Simulation summary

α-gallium(III) nitride, N on the Ga site, charge +3, spin 1/2, about Cs symmetry, nucleus: Ga with 4 N at 1.92 to 1.95 Å, 1.92 Å from the atom with the most spin, mean of 2 alike
functional: r²SCAN on HSE06 geometries
⁶⁹Ga quadrupolar coupling constant CQ: -9.92 MHz
local spin population from Voronoi analysis: -0.006 electrons